## amorphous In-Ga-Zn-O (In:Ga:Zn = 10:1:1), Zn atom (neighbours O at 2.09, 2.11, 2.13, 2.17 and 2.40 Å; H at 1.78 Å; nearest metal Zn at 2.78 Å; 1.78 Å from the defect) at interstitial H (charge -1; as H on metal; nearest metals Zn at 1.8 Å, In at 1.9 Å, In at 2.9 Å, In at 3.3 Å and In at 3.4 Å)
HSE06 on r²SCAN geometries results
remark: such values missed their lab check; a learned potential made the glass; the structure isn't a minimum in HSE06; usually not the lowest form at this charge; the sign means little, as η is near 1
zinc-67 quadrupolar coupling C_Q: 9.3 MHz
EFG asymmetry parameter η: 0.93

## amorphous gallium zinc oxide with an atomic Ga:Zn ratio of 1:1, Ga atom (bonded to 4 O at 1.82 to 1.89 Å) (the lower in coupling of 2 such), quenched structure 7, no defects
r²SCAN with semicore states results
remark: such values missed their lab check; a learned potential made the glass
⁷¹Ga QCC (C_Q): -21.3 MHz

## gas-phase dissociative electron attachment e⁻ + Sc(OH)(OEt)2 → Sc(OEt)2⁻ + OH
ωB97M-V//ωB97X-D3(BJ) results
remark: not checked against measurements
minimum energy thermochemically required for the reaction at 0 K: 4.72 eV

## sapphire (alumina), nearest-neighbor Mg<sub>Al</sub>–C<sub>Al</sub> pair, charge -1, spin 1/2, about C1 symmetry, nucleus: Al with 6 O at 1.76 to 2.08 Å, 2.9 Å from the atom with the most spin
DD-PBE0 on HSE06 geometries results
remark: the isotropic part lacks core polarization
isotropic ²⁷Al HFCC: 13.6 MHz
axial part b of the aluminum-27 hyperfine interaction (A∥ = A<sub>iso</sub> + 2b): 1.53 MHz

## clean anatase TiO<sub>2</sub>(101), surface Ti atom (bonded to 5 O, and to S of the adsorbate; 0.8 Å below the adsorbate-free surface's top heavy atom) beside intact adsorbed thiophene, 0.86 nm⁻² coverage
HSE06 ΔSCF on r²SCAN+rVV10 geometries results
remark: its lab check passed, but had no case like this; its calibration, in a metal, may not carry over; less sure, as electrons probably drifted into a level that the hole pulls down; less sure for a transition metal in a compound
BE(Ti 2p3/2) relative to E<sub>vac</sub> of the surface prior to adsorption (single-line experimental calibration): 463.51 eV

## hydroxylated m-HfO<sub>2</sub>(-111), OH_t = 2.3 nm⁻² and OH_br = 2.3 nm⁻² (t = terminal, br = bridging), reaction O-H* + ZrCp(NMe2)3 → O-Zr(C5H5)(NMe2)2* + HNMe2 (first ligand exchange), 1.31 nm² supercell
ωB97M-V//r²SCAN+rVV10 results
remark: not checked against measurements
adsorption energy before reaction, E(adsorbed) − E(separated): -1.58 eV
net reaction energy including product desorption, from separated reactants to separated products: -0.94 eV
reaction energy for the lowest-energy site found, between separated reactants and separated products: -3.46 eV
reaction energy from separated reactants to adsorbed products, before desorption: -1.87 eV
energy needed to release the adsorbed product into the gas phase: 0.93 eV

## post-reaction complex of the abstraction B(CH<sub>3</sub>)<sub>3</sub> + NH<sub>2</sub> → B(CH<sub>2</sub>)(CH<sub>3</sub>)<sub>2</sub> + NH<sub>3</sub> in the gas phase, in the doublet electronic state
ωB97X-D3(BJ) results
d(C–H) for the bond broken by the reaction: 2.82 Å
C-H MBO (bond broken on reaction): 0.00
r_N–H (bond formed during the reaction): 1.02 Å
Mayer bond order (MBO) of the N–H bond created during the reaction: 0.96

## InAl3P4 in P-43m, interstitial W, an ordered alloy
DFT (r2SCAN) results
nearest-neighbor W-Al distance (charge state +3): 2.64 Å
nearest-neighbor W-Al distance (charge state +2): 2.55 Å
nearest-neighbor W-Al distance (charge state +1): 2.54 Å
nearest-neighbor W-Al distance (charge state 0): 2.52 Å

## amorphous gallium zinc oxide with an atomic Ga:Zn ratio of 1:5, Zn atom (bonded to 4 O and 1 H; to 4 O without the defect; 1.76 Å from the defect) at an O vacancy with one H 2.3 Å away (charge -1; as H on metal; the missing O was bonded to 2 Ga and 1 Zn; the metals nearest to the vacant site are Ga at 1.6 Å, Ga at 1.8 Å, Zn at 2.5 Å, Zn at 2.9 Å and Zn at 3.3 Å)
DFT (r2SCAN) results
remark: such values missed their lab check; a learned potential made the glass; metals trap two of the electrons, and in HSE06 such forms are almost never as stable as charge +1; the sign means little, as η is near 1
zinc-67 quadrupolar coupling C_Q: 15.3 MHz
EFG asymmetry parameter η: 0.96

## WC (tungsten carbide) in P-6m2, WC-type, (11-22)[11-2-3] shear, other stress components relaxed
DFT (r2SCAN) results
strain normal to the shear plane at 21% shear strain: 4.7 %
strain normal to the shear plane at 24.5% shear strain: 6.3 %
strain normal to the shear plane at 28% shear strain: 8.4 %
strain normal to the shear plane at 29.8% shear strain: 9.6 %
strain normal to the shear plane at 31.5% shear strain: 11.4 %

## hydroxylated (101) face of α-cristobalite SiO<sub>2</sub> with 4.9 OH nm⁻² present as single silanols, band of the torsion of OH bonded to Ge (mixed with the Ge-O stretch of OH bonded to Ge; the higher in wavenumber of 2 such; one mode per cell) at the reacting site after the step Ge-O-H* + Hf(NMe2)4 → Ge-O-Hf(NMe2)3* + HNMe2 (earlier: GeCl4 binds at O-H and loses Cl as HCl, then H2O replaces the grafted group's Cl with OH, releasing HCl (three times)), 1.6 nm² surface cell
rev-vdW-DF2 results
remark: not checked against measurements; the product may have lower forms
infrared intensity per cell for polarization perpendicular to the surface: 0.3 km/mol

## clean NiO(100) with adsorbed BCl<sub>3</sub>, intact molecule, surface coverage 0.73 nm^-2
RPBE-D3//r²SCAN+rVV10 results
remark: not checked against measurements; no Hubbard U
adsorption energy (negative if bound): -1.94 eV